According to PET-MAD-S 1.6 (machine-learned potential), Ta5NbN3 in Cm (+2% biaxial strain in the (001) plane) has an energy relative to the unstrained cell of 9.424 meV/atom and a mean in-plane stress, positive in tension of 5.568 GPa. According to HSE06@PBE, tetragonal ordered Ga0.25Al0.75Sb in P-4m2, no. 115 (under 4 GPa pressure) has a calculated band gap of 1.48 eV. According to PBE+D3(BJ), monoclinic ordered In0.5Ga0.5S0.125Se0.875 in Pm, no. 6 (+2.4% strain along the [010] axis, no transverse cell relaxation) (remark: doubtful: the gap is so narrow that the bands may be inverted) has a mean electron effective mass of 0.08 electron masses. At the r2SCAN level, full-Heusler MnCo2Si shows a mean Fermi velocity of 5.672 10⁵ m/s and a largest spin moment on one atom of 3.080 μB. When it is measured, the ordered moment is 3.57 μB (Heusler, for Mn).